Mg₂HfTiO₆ (R3) (+0.75% uniaxial strain along [0001]) was studied in DFT (r2SCAN), where its energy relative to the unstrained cell equals 0.456 meV/atom and its uniaxial stress, positive in tension equals 1.817 GPa.
Within r2SCAN+D4, Cu₂GaBTe₄ (I-4) (+0.5% uniaxial strain along [100]) is found to have an energy relative to the unstrained cell of 0.117 meV/atom and a uniaxial stress, positive in tension of 0.318 GPa.
sinoite (Si₂N₂O) (+0.8% biaxial strain in the (100) plane) was studied in DFT (r2SCAN), where its energy relative to the unstrained cell equals 1.419 meV/atom and its mean in-plane stress, positive in tension equals 2.395 GPa.
Within DFT (PBEsol), CdGaSbS (R3m) (-1.6% biaxial strain in the (11-20) plane) is found to have an energy relative to the unstrained cell of 5.548 meV/atom and a mean in-plane stress, positive in tension of -1.745 GPa.
Within hybrid DFT (HSE06), CoB (Pnma) (+3% shear strain between [001] and [010]) is found to have an energy relative to the unstrained cell of 5.057 meV/atom and a shear stress of 7.260 GPa.
Al₄P₂AsSb (Amm2) (+1.5% biaxial strain in the (001) plane) was studied in rSCAN, where its energy relative to the unstrained cell equals 3.726 meV/atom and its mean in-plane stress, positive in tension equals 1.717 GPa.
Within MACE-MPA-0 (machine-learned potential), Y₂ZnIn (P4/mmm) (-2.4% uniaxial strain along [001]) is found to have an energy relative to the unstrained cell of 1.882 meV/atom and a uniaxial stress, positive in tension of -1.032 GPa.
Within SevenNet-l3i5 (machine-learned potential), V₂Pt₃Zn (P4/mmm) (+0.75% uniaxial strain along [001]) is found to have an energy relative to the unstrained cell of 0.351 meV/atom and a uniaxial stress, positive in tension of 1.017 GPa.
wurtzite InP (P6₃mc) (+4.5% shear strain between [11-20] and [0001]) was studied in r2SCAN+D3(BJ), where its energy relative to the unstrained cell equals 4.503 meV/atom and its shear stress equals 1.260 GPa.
Within MACE-MPA-0 (machine-learned potential), Mg2ScTaO6 (R3) (+1.5% biaxial strain in the (0001) plane) is found to have an energy relative to the unstrained cell of 5.039 meV/atom and a mean in-plane stress, positive in tension of 4.676 GPa.
Within DFT (r2SCAN), GaScIn₂N₄ (Cm) (-1% biaxial strain in the (100) plane) is found to have an energy relative to the unstrained cell of 3.299 meV/atom and a mean in-plane stress, positive in tension of -4.659 GPa.
Within PET-OMat-S (machine-learned potential), beta-Si₃N₄ (P6₃/m) (+1% uniaxial strain along [0001]) is found to have an energy relative to the unstrained cell of 1.536 meV/atom and a uniaxial stress, positive in tension of 4.585 GPa.
Within GFN1-xTB (tight binding), cubic GaAs (+1.5% uniaxial strain along [001]) is found to have an energy relative to the unstrained cell of 0.948 meV/atom and a uniaxial stress, positive in tension of 0.849 GPa.
Al₅C₃N (P6₃mc) (-1% uniaxial strain along [11-20]) was studied in DFT (r2SCAN), where its energy relative to the unstrained cell equals 1.111 meV/atom and its uniaxial stress, positive in tension equals -3.173 GPa.
Within r2SCAN+D3(BJ), Sr₃Bi₂Se₆ (R-3m) (-0.5% uniaxial strain along [1-100]) is found to have an energy relative to the unstrained cell of 0.144 meV/atom and a uniaxial stress, positive in tension of -0.307 GPa.
half-Heusler TiPdGe (-1.5% biaxial strain in the (110) plane) was studied in DFT (r2SCAN), where its energy relative to the unstrained cell equals 6.698 meV/atom and its mean in-plane stress, positive in tension equals -4.067 GPa.
Within MACE-MPA-0 (machine-learned potential), CaBi₂O₆ (P-31m) (+1% biaxial strain in the (0001) plane) is found to have an energy relative to the unstrained cell of 2.143 meV/atom and a mean in-plane stress, positive in tension of 2.201 GPa.
Within DFT (PBEsol), Mg₃ZnSi₂O₈ (Cm) (+3% uniaxial strain along [001], other dimensions held) is found to have an energy relative to the unstrained cell of 7.938 meV/atom and a uniaxial stress, positive in tension of 9.261 GPa.
Cr₂Co (Fd-3m) (-1.5% biaxial strain in the (111) plane, other dimensions held) was studied in DFT (r2SCAN), where its energy relative to the unstrained cell equals 9.436 meV/atom and its mean in-plane stress, positive in tension equals -9.302 GPa.
Rb2AuH5 (I4mm) (+2.4% biaxial strain in the (001) plane) was studied in DFT (PBEsol), where its energy relative to the unstrained cell equals 1.472 meV/atom and its mean in-plane stress, positive in tension equals 0.501 GPa.
Within vdW-DF3-opt1, Ag₃NbS₂TeSe (Cm) (+2% biaxial strain in the (001) plane) is found to have an energy relative to the unstrained cell of 4.218 meV/atom and a mean in-plane stress, positive in tension of 1.220 GPa.
Within r2SCAN+D3(BJ), MoSSe (Cm) (+2.25% biaxial strain in the (100) plane, other dimensions held) is found to have an energy relative to the unstrained cell of 15.19 meV/atom and a mean in-plane stress, positive in tension of 5.396 GPa.
thortveitite-type Sc₂Ge₂O₇ (-1.5% biaxial strain in the (100) plane) was studied in MACE-MPA-0 (machine-learned potential), where its energy relative to the unstrained cell equals 3.554 meV/atom and its mean in-plane stress, positive in tension equals -2.964 GPa.
Within DFT (r2SCAN), CaF2 (Fm-3m) (+1.12% shear strain between [001] and [110]) is found to have an energy relative to the unstrained cell of 0.186 meV/atom and a shear stress of 0.394 GPa.